Simulation summary

| Formula | Space group | System | Method | Remark | Result |
|---|---|---|---|---|---|
| HfO2 | Pca21 | W on Hf's site, net spin 1 μB at charge -3 and 0 μB at charge -4 | r2SCAN meta-GGA | such energies were too low in their lab check | optical ionization energy (vertical) for electron detrapping from charge -4 1.45 eV; classical (Franck-Condon) emission energy for radiative hole capture at charge -4 3.49 eV |
| rutile TiO2 | P4_2/mnm, no. 136 | Ir_Ti, net spin moment: 2 μB for charge +3, 3 μB for charge +2 | HISS | the spin is unsure; depends on the cell's size; the host also self-traps holes; such values missed their lab check | vertical excitation energy from the VBM to the defect level, initial charge state +3 1.52 eV |
| diamond cubic Si | - | (F_i–Se_Si) defect complex, net spin moment: 0 μB for charge +1, 1 μB for charge 0 | HSE06 hybrid DFT | it has rearranged away from the named sites; depends on the cell's size; such energies were too low in their lab check | optical ionization energy (vertical) for electron detrapping from charge 0 0.07 eV; classical (Franck-Condon) emission energy for radiative hole capture at charge 0 1.07 eV; vertical excitation energy from the VBM to the defect level, initial charge state +1 1.10 eV |
| ordered Hf0.5Zr0.5O2 | Pc, no. 7 | (H_i–Mg_Hf) defect complex, net magnetization 1 μB (q = 0), 0 μB (q = -1), metastable geometry for q = 0 | HSE06 hybrid DFT | one charge is never the lowest (negative U); the host also self-traps holes; such energies were too low in their lab check | vertical excitation energy from the VBM to the defect level, initial charge state 0 2.53 eV |